Calculated properties

Formula  Symmetry  Case  Method  Result
YAu2Si2  I4/mmm  -  PET-OMat-S (machine-learned potential)  lowest optical phonon at the zone centre (negative if imaginary) 45.82 cm⁻¹
In4N3As  P3m1  -3.6% uniaxial strain along [0001]  DFT (PBEsol)  lowest optical phonon at the zone centre (negative if imaginary) 28.93 cm⁻¹
RuPt2AuAl2  P-4m2  -  DFT (PBEsol)  lowest optical phonon at the zone centre (negative if imaginary) 84.02 cm⁻¹; resistivity from phonons at 300 K (in the basal plane) 23.65 μΩ cm; resistivity from phonons at 300 K (along c) 86.36 μΩ cm; electron-phonon coupling constant λ 0.274; electrons' mean free path at 300 K 6.281 nm
SbNS2Cl6  Immm  under 0.5 GPa pressure  HSE06+D3  lowest optical phonon at the zone centre (negative if imaginary) 10.57 cm⁻¹
Ba2MgTeO6  Fm-3m  -  PET-OMat-S (machine-learned potential)  lowest optical phonon at the zone centre (negative if imaginary) 118.0 cm⁻¹; mean lattice thermal conductivity at 300 K 5.415 W/(m K); mean lattice thermal conductivity at 300 K with a single isotope of each element 5.455 W/(m K)
In3AlN4  R3m  -  DFT (r2SCAN)  lowest optical phonon at the zone centre (negative if imaginary) 64.74 cm⁻¹; mean lattice thermal conductivity at 300 K 49.37 W/(m K); lattice thermal conductivity across the c axis at 300 K 55.61 W/(m K); mean lattice thermal conductivity at 300 K with a single isotope of each element 49.72 W/(m K)
TiVNb6  P4/mmm  -  PET-MAD-S 1.6 (machine-learned potential)  lowest optical phonon at the zone centre (negative if imaginary) 101.7 cm⁻¹
ordered In0.8Ga0.2As0.2Sb0.8  R3m  under 6 GPa pressure  DFT (r2SCAN)  lowest optical phonon at the zone centre (negative if imaginary) 21.99 cm⁻¹
RbMg4P2As  P4/mmm  +2.4% strain applied along the [100] axis  PET-OMat-S+D3(BJ) (machine-learned potential)  lowest optical phonon at the zone centre (negative if imaginary) 44.62 cm⁻¹
Lu2Pd2Ge  Immm  -  MACE-MPA-0 (machine-learned potential)  lowest optical phonon at the zone centre (negative if imaginary) 52.76 cm⁻¹
HfTiN2S  I4mm  +0.5% biaxial strain in the (001) plane  PET-OMAD-S (machine-learned potential)  lowest optical phonon at the zone centre (negative if imaginary) 61.64 cm⁻¹
VRuSi  I4mm  -  DFT (PBEsol)  lowest optical phonon at the zone centre (negative if imaginary) 239.4 cm⁻¹; resistivity from phonons at 300 K (in the basal plane) 23.16 μΩ cm; resistivity from phonons at 300 K (along c) 27.29 μΩ cm; electron-phonon coupling constant λ 0.458; electrons' mean free path at 300 K 5.866 nm